Relaxed structures from a DFT study of N on Te's site at the Te core of the 30° Shockley partial in CdTe (F-43m)

They can include metastable forms and reference structures, such as a clean host or a free molecule. Learned potentials proposed many of the starting structures, and made any amorphous part.

The defect in the dipole's cell (Cd288NTe287, charge -1), relaxed in r2SCAN:
576
Lattice="24.8616 -22.7179 1.0841 23.4425 22.7179 -1.3517 0 0 18.5481" pbc="T T T"
Cd 33.179 11.872 -0.662
Cd 17.088 11.746 -0.557
Te 17.122 14.616 -0.554
Te 27.873 7.077 -0.455
Cd 30.527 8.055 -0.528
Te 22.476 10.825 -0.49
Te 30.519 10.881 -0.55
Cd 25.148 11.789 -0.488
Te 25.177 14.633 -0.463
Cd 19.815 15.55 -0.475
Cd 27.856 15.609 -0.503
Cd 27.921 4.242 -0.358
Cd 22.47 7.97 -0.447
Te 19.882 18.405 -0.391
Te 27.911 18.444 -0.418
Cd 22.581 19.372 -0.372
Te 30.856 -0.51 -0.133
Cd 25.402 0.451 -0.101
Cd 33.466 0.513 -0.137
Te 22.741 -0.45 -0.023
Cd 31.085 -3.351 0.106
Cd 22.96 -3.269 0.055
Te 36.616 -4.215 0.2
Te 20.289 -4.132 0.224
Cd 36.598 -7.105 0.32
Cd 20.397 -6.951 0.269
Te 17.765 -8.004 0.351
Cd 15.051 -3.234 0.373
Cd 12.435 -7.076 0.62
Cd 39.326 -3.388 0.605
Cd 17.709 -0.026 0.569
Te 9.751 -8.034 0.736
Te 12.416 -4.282 0.695
Cd 7.156 -3.283 0.852
Te 39.586 -0.506 0.913
Te 47.593 -0.498 0.855
Cd 44.947 0.47 0.916
Te 7.279 -0.451 0.969
Cd 4.64 0.496 1.087
Te 4.887 3.332 1.324
Cd 7.618 4.241 1.336
Cd 39.949 4.382 1.324
Te 7.663 7.099 1.44
Te 39.928 7.183 1.408
Cd 10.385 7.969 1.55
Cd 37.222 0.758 1.568
Te 13.154 3.164 1.617
Te 37.247 3.513 1.636
Cd 34.537 8.147 1.628
Te 34.55 10.957 1.644
Cd 13.075 11.769 1.639
Cd 15.847 4.136 1.739
Te 15.768 7.013 1.723
Te 31.901 7.119 1.784
Cd 18.44 7.956 1.809
Te 18.443 10.823 1.767
Te 26.492 10.834 1.827
Cd 21.123 11.764 1.823
Cd 29.158 11.818 1.772
Te 21.156 14.618 1.844
Te 29.184 14.65 1.807
Te 21.175 3.158 1.915
Cd 31.92 4.297 1.866
Te 23.824 7.003 1.87
Cd 26.479 7.988 1.858
Cd 23.841 15.577 1.857
Te 23.902 18.422 1.941
Cd 26.592 19.402 1.906
Te 29.297 3.291 1.962
Cd 23.82 4.134 1.961
Cd 13.704 0.293 2.052
Te 26.842 -0.495 2.189
Te 34.858 -0.504 2.195
Cd 20.918 0.259 2.173
Cd 29.484 0.463 2.169
N 18.907 -0.536 2.308
Cd 24.406 -18.437 2.44
Te 32.488 -4.268 2.439
Te 24.349 -4.237 2.382
Cd 27.013 -3.329 2.371
Te 21.717 -19.418 2.513
Te 24.47 -15.6 2.527
Cd 27.162 -14.655 2.499
Te 27.174 -11.812 2.523
Cd 29.863 -10.886 2.538
Te 21.771 -7.999 2.539
Te 29.845 -8.035 2.493
Cd 24.441 -7.059 2.483
Cd 32.533 -7.132 2.548
Cd 35.177 -3.376 2.483
Cd 18.98 -2.714 2.454
Cd 19.174 -14.603 2.622
Te 35.246 -11.874 2.619
Cd 21.816 -10.822 2.566
Te 16.481 -4.173 2.631
Te 19.145 -11.788 2.666
Te 37.945 -8.065 2.653
Cd 16.473 -6.98 2.678
Cd 13.791 -10.807 2.85
Cd 40.642 -7.165 2.847
Te 13.806 -7.998 2.916
Te 40.697 -4.292 2.923
Cd 43.414 -3.371 3.014
Cd 11.146 -3.279 3.044
Cd 8.417 -7.08 3.062
Te 8.456 -4.262 3.152
Te 43.592 -0.518 3.225
Cd 40.98 0.514 3.239
Te 11.249 -0.479 3.337
Cd 8.636 0.519 3.279
Te 3.281 -0.473 3.393
Cd 0.633 0.482 3.449
Te 41.183 3.318 3.625
Te 8.968 3.337 3.663
Cd 38.588 8.13 3.738
Cd 11.748 4.163 3.846
Te 11.709 7.036 3.893
Te 35.901 7.216 3.935
Cd 35.846 4.422 3.967
Cd 14.418 7.919 4.045
Te 14.411 10.806 3.971
Cd 33.181 11.877 3.969
Cd 17.822 0.223 4.053
Te 17.242 3.127 4.069
Te 19.809 7.041 4.141
Cd 30.526 8.056 4.102
Te 22.476 10.83 4.143
Te 30.52 10.883 4.083
Cd 17.091 11.749 4.082
Cd 25.149 11.791 4.144
Te 17.124 14.617 4.085
Cd 27.854 15.609 4.13
Te 33.278 3.32 4.191
Cd 19.852 4.185 4.202
Te 27.873 7.076 4.174
Cd 22.48 7.978 4.178
Te 25.175 14.634 4.172
Cd 19.817 15.55 4.163
Te 19.882 18.405 4.247
Te 27.904 18.444 4.214
Te 25.269 3.282 4.286
Cd 27.916 4.24 4.267
Cd 22.58 19.372 4.266
Te 22.742 -0.476 4.404
Te 15.05 -0.452 4.523
Te 30.855 -0.509 4.501
Cd 25.394 0.444 4.455
Cd 33.465 0.513 4.501
Cd 28.421 -18.445 4.731
Te 28.407 -4.261 4.699
Te 20.3 -4.174 4.665
Cd 22.963 -3.281 4.703
Cd 31.082 -3.349 4.74
Te 25.717 -19.4 4.754
Cd 20.429 -18.429 4.84
Te 28.493 -15.599 4.815
Cd 31.199 -14.679 4.845
Cd 25.828 -10.862 4.839
Te 25.797 -8.026 4.802
Cd 28.474 -7.103 4.805
Cd 20.411 -6.987 4.833
Te 36.616 -4.217 4.838
Te 20.47 -15.601 4.931
Cd 23.151 -14.632 4.85
Te 23.145 -11.799 4.881
Te 31.213 -11.822 4.86
Cd 33.916 -10.927 4.939
Te 33.912 -8.053 4.875
Cd 15.045 -3.234 4.907
Cd 17.804 -10.831 4.99
Te 17.773 -8.02 4.984
Cd 36.597 -7.108 4.956
Te 15.126 -11.779 5.153
Cd 12.439 -7.075 5.245
Cd 39.326 -3.39 5.243
Te 9.752 -8.028 5.37
Te 12.426 -4.274 5.351
Cd 7.151 -3.289 5.479
Te 47.591 -0.498 5.494
Te 7.264 -0.455 5.589
Te 39.586 -0.507 5.55
Cd 44.944 0.469 5.555
Cd 4.628 0.5 5.721
Cd 12.573 0.301 5.822
Te 4.892 3.334 5.962
Cd 7.629 4.242 5.993
Cd 39.949 4.381 5.96
Te 39.928 7.182 6.043
Te 7.664 7.099 6.086
Cd 37.223 0.757 6.204
Te 13.056 3.164 6.174
Cd 10.392 7.947 6.232
Te 37.247 3.513 6.272
Cd 34.528 8.131 6.263
Te 34.532 10.939 6.279
Cd 13.072 11.771 6.276
Cd 15.812 3.956 6.368
Te 15.757 6.893 6.35
Te 31.891 7.112 6.418
Cd 18.404 7.919 6.447
Te 18.433 10.793 6.403
Cd 29.172 11.828 6.407
Te 29.184 14.658 6.442
Cd 31.913 4.29 6.5
Te 23.856 7.068 6.506
Cd 26.518 8.02 6.493
Te 26.503 10.859 6.462
Cd 21.112 11.747 6.458
Te 21.152 14.606 6.48
Cd 23.835 15.572 6.493
Cd 26.591 19.399 6.543
Te 21.257 3.274 6.554
Te 29.289 3.289 6.593
Cd 23.904 4.222 6.599
Te 23.901 18.418 6.578
Te 18.839 -0.473 6.738
Te 26.811 -0.487 6.791
Te 34.858 -0.506 6.831
Cd 21.486 0.419 6.776
Cd 29.462 0.459 6.792
Te 24.357 -4.247 7.011
Cd 19.018 -3.277 7.032
Cd 27.02 -3.316 7.003
Te 21.714 -19.419 7.15
Cd 24.402 -18.437 7.077
Cd 27.16 -14.653 7.134
Te 29.844 -8.035 7.129
Cd 24.436 -7.076 7.116
Te 32.485 -4.265 7.073
Cd 35.177 -3.378 7.119
Te 24.468 -15.6 7.163
Te 27.171 -11.81 7.158
Cd 29.86 -10.885 7.173
Cd 21.813 -10.813 7.197
Te 21.757 -7.988 7.156
Cd 32.532 -7.129 7.18
Te 16.37 -4.258 7.236
Cd 19.175 -14.605 7.259
Te 35.248 -11.889 7.269
Te 19.144 -11.79 7.301
Te 37.944 -8.065 7.291
Cd 16.424 -7.052 7.298
Cd 13.773 -10.841 7.485
Cd 40.641 -7.165 7.484
Te 13.762 -8.036 7.553
Te 40.696 -4.293 7.561
Cd 8.416 -7.077 7.697
Cd 43.413 -3.37 7.651
Cd 11.105 -3.218 7.659
Te 8.439 -4.262 7.788
Te 43.592 -0.517 7.865
Cd 8.676 0.421 7.9
Cd 40.979 0.513 7.877
Te 3.28 -0.474 8.03
Te 11.266 -0.488 8.14
Cd 0.632 0.484 8.087
Te 8.95 3.278 8.309
Te 41.182 3.317 8.263
Cd 38.586 8.121 8.375
Cd 11.733 4.016 8.521
Te 11.721 6.938 8.543
Cd 35.845 4.416 8.604
Te 35.898 7.211 8.571
Cd 14.409 7.89 8.643
Te 14.41 10.782 8.595
Cd 33.179 11.871 8.608
Cd 30.534 8.058 8.743
Te 30.518 10.883 8.722
Cd 17.087 11.739 8.713
Te 17.122 14.609 8.719
Te 17.214 3.211 8.78
Te 33.274 3.318 8.826
Te 19.813 7.045 8.775
Te 27.881 7.084 8.815
Cd 22.482 7.99 8.818
Te 22.478 10.84 8.781
Cd 25.152 11.797 8.782
Te 25.176 14.639 8.809
Cd 19.815 15.546 8.798
Cd 27.856 15.613 8.767
Te 25.293 3.294 8.93
Cd 19.866 4.185 8.852
Cd 27.939 4.25 8.91
Te 19.882 18.403 8.883
Te 27.905 18.447 8.854
Cd 22.581 19.372 8.903
Te 14.88 -0.564 8.965
Te 22.84 -0.478 9.138
Te 30.844 -0.509 9.128
Cd 17.484 0.348 9.133
Cd 25.488 0.461 9.125
Cd 33.456 0.511 9.131
Te 28.404 -4.259 9.332
Cd 22.999 -3.306 9.329
Te 25.713 -19.398 9.391
Cd 28.418 -18.443 9.364
Te 25.794 -8.027 9.439
Cd 28.472 -7.103 9.44
Te 20.339 -4.234 9.39
Cd 31.081 -3.349 9.376
Cd 20.429 -18.43 9.478
Te 28.486 -15.597 9.452
Cd 31.188 -14.67 9.481
Cd 23.15 -14.63 9.486
Te 23.142 -11.796 9.513
Te 31.208 -11.815 9.497
Cd 25.827 -10.864 9.478
Te 33.908 -8.04 9.511
Cd 20.422 -7.053 9.497
Te 36.615 -4.216 9.476
Te 20.47 -15.603 9.569
Cd 33.909 -10.909 9.568
Cd 17.8 -10.842 9.628
Te 17.763 -8.031 9.615
Cd 36.598 -7.107 9.595
Cd 15.065 -3.26 9.597
Te 15.122 -11.788 9.79
Cd 12.422 -7.073 9.886
Cd 39.325 -3.389 9.88
Te 9.741 -8.035 10.007
Te 12.41 -4.281 9.962
Cd 7.15 -3.28 10.122
Te 47.595 -0.498 10.134
Te 39.583 -0.506 10.189
Te 7.256 -0.448 10.241
Cd 44.949 0.471 10.193
Cd 4.62 0.498 10.362
Te 4.883 3.334 10.598
Cd 7.613 4.248 10.609
Cd 39.946 4.376 10.598
Te 7.663 7.104 10.713
Te 39.925 7.177 10.681
Cd 37.215 0.752 10.841
Cd 10.387 7.969 10.822
Te 13.136 3.166 10.893
Te 37.244 3.508 10.91
Cd 34.533 8.13 10.901
Te 34.532 10.938 10.918
Cd 13.081 11.758 10.905
Te 15.772 7.011 11.002
Te 18.445 10.823 11.042
Cd 29.172 11.833 11.046
Cd 15.806 4.135 11.064
Cd 31.922 4.292 11.14
Te 23.854 7.074 11.146
Te 31.896 7.113 11.059
Cd 18.447 7.957 11.09
Cd 26.518 8.025 11.132
Te 26.504 10.863 11.101
Cd 21.124 11.768 11.098
Te 21.158 14.622 11.118
Te 29.185 14.662 11.08
Cd 23.843 15.58 11.132
Te 21.26 3.296 11.207
Te 29.299 3.291 11.237
Cd 23.919 4.229 11.239
Te 23.904 18.425 11.216
Cd 26.595 19.404 11.183
Cd 13.646 0.297 11.279
Cd 29.496 0.463 11.443
Te 18.837 -0.466 11.542
Te 26.85 -0.488 11.463
Te 34.846 -0.505 11.466
Cd 21.481 0.462 11.45
Cd 27.032 -3.321 11.646
Cd 24.403 -18.431 11.716
Te 24.366 -4.25 11.658
Te 32.48 -4.265 11.712
Cd 19.006 -3.283 11.723
Te 21.716 -19.416 11.789
Te 24.465 -15.593 11.804
Cd 27.159 -14.652 11.776
Te 27.168 -11.808 11.799
Cd 29.858 -10.883 11.813
Cd 21.817 -10.838 11.843
Te 21.769 -8.013 11.819
Te 29.838 -8.032 11.768
Cd 24.442 -7.081 11.759
Cd 32.528 -7.13 11.822
Cd 35.171 -3.376 11.755
Cd 19.172 -14.61 11.896
Te 35.249 -11.875 11.891
Te 19.142 -11.795 11.94
Te 37.948 -8.073 11.924
Cd 16.427 -7.089 11.946
Te 16.373 -4.286 11.899
Cd 13.773 -10.848 12.122
Cd 40.643 -7.168 12.119
Te 13.758 -8.043 12.187
Te 40.697 -4.295 12.196
Cd 8.417 -7.074 12.334
Cd 43.415 -3.372 12.288
Cd 11.141 -3.274 12.307
Te 8.452 -4.256 12.423
Te 43.592 -0.519 12.499
Cd 8.607 0.529 12.546
Cd 40.979 0.514 12.513
Te 11.217 -0.472 12.61
Te 3.289 -0.471 12.682
Cd 0.639 0.483 12.728
Te 8.966 3.342 12.935
Te 41.183 3.319 12.901
Cd 38.586 8.12 13.015
Cd 11.746 4.169 13.143
Cd 35.846 4.416 13.243
Te 11.71 7.04 13.167
Te 35.899 7.21 13.211
Te 14.413 10.808 13.245
Cd 33.18 11.873 13.247
Cd 14.418 7.921 13.325
Te 17.218 3.261 13.441
Te 19.815 7.057 13.424
Cd 30.535 8.059 13.381
Te 22.48 10.847 13.421
Te 30.519 10.885 13.359
Cd 17.094 11.751 13.358
Cd 25.155 11.801 13.423
Te 17.126 14.619 13.358
Te 25.18 14.643 13.448
Cd 19.819 15.55 13.44
Cd 27.86 15.616 13.408
Te 33.276 3.317 13.468
Cd 19.884 4.2 13.531
Cd 27.938 4.251 13.549
Te 27.882 7.085 13.452
Cd 22.485 7.997 13.463
Te 19.884 18.406 13.521
Te 27.913 18.45 13.49
Cd 22.583 19.372 13.542
Te 25.292 3.295 13.573
Te 14.936 -0.512 13.788
Te 22.844 -0.476 13.789
Te 30.846 -0.506 13.788
Cd 25.491 0.464 13.778
Cd 33.459 0.51 13.779
Te 25.717 -19.398 14.027
Cd 28.421 -18.444 14.007
Te 28.403 -4.256 13.981
Cd 23.007 -3.302 13.976
Cd 31.081 -3.347 14.017
Cd 17.565 0.456 13.961
Cd 20.428 -18.427 14.116
Te 28.493 -15.598 14.089
Cd 31.199 -14.678 14.121
Cd 23.148 -14.624 14.131
Te 31.213 -11.821 14.132
Cd 25.824 -10.861 14.119
Te 33.911 -8.052 14.146
Te 25.79 -8.023 14.088
Cd 20.427 -7.059 14.149
Cd 28.47 -7.101 14.083
Te 20.351 -4.241 14.051
Te 36.615 -4.218 14.108
Te 20.468 -15.599 14.209
Te 23.138 -11.79 14.171
Cd 33.917 -10.927 14.211
Cd 36.597 -7.109 14.224
Cd 15.046 -3.291 14.23
Cd 17.802 -10.848 14.27
Te 17.768 -8.037 14.263
Te 15.122 -11.79 14.429
Cd 12.425 -7.088 14.524
Cd 39.325 -3.39 14.515
Te 9.74 -8.032 14.645
Te 12.406 -4.286 14.619
Cd 7.16 -3.283 14.757
Te 39.585 -0.507 14.824
Te 47.593 -0.498 14.77
Cd 44.946 0.47 14.828
Te 7.298 -0.45 14.891
Cd 4.655 0.496 15.007
Cd 12.536 0.317 15.102
Te 4.897 3.333 15.235
Cd 39.95 4.383 15.236
Cd 7.632 4.24 15.271
Te 39.929 7.184 15.322
Te 7.667 7.098 15.36
Cd 37.223 0.759 15.48
Te 13.067 3.175 15.458
Te 37.248 3.514 15.549
Cd 10.394 7.948 15.511
Cd 34.529 8.131 15.539
Cd 13.07 11.778 15.547
Te 34.533 10.939 15.556
Te 15.748 6.934 15.652
Te 31.892 7.112 15.698
Cd 18.406 7.931 15.735
Te 18.435 10.803 15.681
Te 26.505 10.861 15.739
Cd 21.115 11.752 15.741
Cd 29.173 11.831 15.685
Te 29.189 14.661 15.719
Cd 15.815 4.015 15.801
Cd 31.916 4.29 15.779
Te 23.856 7.071 15.784
Cd 26.518 8.022 15.771
Te 21.155 14.61 15.757
Cd 23.839 15.574 15.772
Cd 26.597 19.398 15.82
Te 21.254 3.279 15.865
Te 29.292 3.289 15.879
Cd 23.9 4.225 15.88
Te 23.906 18.42 15.853
Te 26.814 -0.483 16.135
Te 34.859 -0.506 16.105
Cd 21.486 0.428 16.119
Cd 29.466 0.46 16.093
Te 32.486 -4.265 16.348
Te 24.357 -4.239 16.312
Cd 27.023 -3.315 16.292
Te 18.841 -0.444 16.343
Te 21.715 -19.418 16.424
Cd 24.404 -18.437 16.351
Te 24.469 -15.599 16.437
Cd 27.161 -14.653 16.409
Te 27.172 -11.81 16.434
Cd 29.862 -10.885 16.446
Te 29.845 -8.034 16.402
Cd 24.432 -7.07 16.405
Cd 35.177 -3.378 16.392
Cd 19.017 -3.258 16.372
Cd 19.175 -14.6 16.538
Te 35.249 -11.887 16.541
Cd 21.81 -10.801 16.495
Te 21.751 -7.974 16.497
Cd 32.533 -7.129 16.452
Te 16.369 -4.258 16.546
Te 19.144 -11.785 16.586
Te 37.944 -8.059 16.562
Cd 16.423 -7.052 16.578
Cd 13.774 -10.843 16.76
Te 13.762 -8.038 16.827
Cd 40.642 -7.163 16.757
Te 40.696 -4.291 16.833
Cd 43.413 -3.369 16.924
Cd 11.119 -3.216 16.94
Cd 8.422 -7.073 16.978
Te 8.451 -4.257 17.065
Te 43.591 -0.517 17.136
Cd 40.979 0.514 17.149
Cd 8.741 0.415 17.2
Te 3.29 -0.475 17.308
Cd 0.64 0.482 17.361
Te 11.342 -0.493 17.459
Te 41.184 3.319 17.538
Te 8.96 3.276 17.584
Cd 38.589 8.134 17.653
Cd 11.743 4.012 17.81
Te 11.719 6.941 17.821
Te 35.902 7.218 17.848
Cd 35.847 4.424 17.88
Cd 14.394 7.924 17.938
Te 14.404 10.808 17.874
Te 17.211 3.034 18.091
Te 33.279 3.32 18.104
Te 19.802 7.026 18.051
Te 25.274 3.285 18.21
Cd 19.773 4.161 18.158
Te 15.087 -0.516 18.346
Cd 28.422 -18.446 18.638
Te 28.409 -4.262 18.615
Te 25.718 -19.4 18.663
Te 28.489 -15.6 18.725
Te 25.799 -8.026 18.719
Cd 28.477 -7.104 18.715
Cd 20.43 -18.429 18.752
Te 20.472 -15.602 18.845
Cd 31.191 -14.673 18.755
Cd 23.153 -14.632 18.762
Te 23.148 -11.799 18.795
Te 31.211 -11.817 18.769
Cd 25.831 -10.861 18.754
Cd 33.911 -10.91 18.842
Te 33.91 -8.04 18.783
Cd 17.803 -10.817 18.91
Te 15.127 -11.775 19.068
